DFT results

[DFT (PBEsol)] Y2Re4SiGeC2 [Amm2] (remark: doubtful: the cell and its end members may not have kept one structure): YRe₂SiC–YRe₂GeC mixing energy (Cmcm endmembers as reference) = -0.687 meV atom⁻¹